First-principles data

An O atom (bonded to 2 In and 2 Zn; 3.84 Å from the defect) at an O vacancy (charge 0; the missing O was bonded to 2 In, 1 Ga and 1 Zn; nearest metals Zn at 1.8 Å, Ga at 1.9 Å, In at 2.6 Å, In at 2.6 Å and Ga at 3.3 Å) in low-density a-InGaZnO4 (ρ = 4.75 g/cm³) was studied in r²SCAN (remark: such values missed their lab check; a learned potential made the glass), where its electric quadrupole coupling constant C_Q of the O-17 nucleus equals 2.42 MHz and its asymmetry parameter η of the electric field gradient tensor equals 0.62.